DFT results

The (N<sub>O</sub>–N<sub>O</sub>) defect complex in rock salt magnesium oxide (charge +1, spin 1/2, about D2h symmetry, nucleus: Mg with 5 O at 2.07 to 2.12 Å and 1 N at 2.25 Å, 2.25 Å from the atom with the most spin, mean of 4 alike) was studied in r²SCAN on HSE06 geometries (remark: this charge is never the stable one; the isotropic part lacks core polarization), where its A<sub>iso</sub>(²⁵Mg) equals -8.03 MHz and its b(²⁵Mg) = (A∥ − a)/2 equals -1.20 MHz.